compound & symmetry & functional & result \\
\hline
bismuth nickel scandium oxide BiNi$_2$ScO$_6$ & No. 146 & r2SCAN+DMFT at 600 K, paramagnetic & largest instantaneous local moment along one axis by DMFT 1.90 μB; paramagnet's largest lasting local moment along one axis by DMFT 1.86 μB \\
Mo2Si2O7 & Fdd2 & r2SCAN+DMFT at 600 K, paramagnetic & largest instantaneous local moment along one axis by DMFT 2.94 μB; paramagnet's largest lasting local moment along one axis by DMFT 2.80 μB; gap of the paramagnet by DMFT 2.1 eV \\
strontium cobalt oxide Sr$_3$Co$_2$O$_6$ & No. 68 & PBEsol+DMFT at 600 K, paramagnetic & largest instantaneous local moment along one axis by DMFT 3.67 μB; paramagnet's largest lasting local moment along one axis by DMFT 3.60 μB; gap of the paramagnet by DMFT 1.9 eV \\
lanthanum vanadium oxide La$_5$V$_2$O$_{12}$ & No. 5 & r2SCAN+DMFT at 600 K, paramagnetic & largest instantaneous local moment along one axis by DMFT 1.57 μB; paramagnet's largest lasting local moment along one axis by DMFT 0.97 μB \\
FeSiP3O11 & R-3c & PBEsol+DMFT at 600 K, paramagnetic & largest instantaneous local moment along one axis by DMFT 4.76 μB; paramagnet's largest lasting local moment along one axis by DMFT 4.74 μB; gap of the paramagnet by DMFT 5.5 eV \\
GeVO$_4$ & No. 113 & r2SCAN+DMFT at 600 K, paramagnetic & largest instantaneous local moment along one axis by DMFT 1.52 μB; paramagnet's largest lasting local moment along one axis by DMFT 1.00 μB \\